DFT results

## ZnCdBa2As2F2 (P-4m2, #115)
r²SCAN results
average Bader volume per Ba atom: 25.2 Å^3
average Bader volume per Cd atom: 19.8 Å^3
average Bader volume per Zn atom: 16.1 Å^3
average Bader volume per As atom: 31.9 Å^3
average Bader volume per F atom: 15.1 Å^3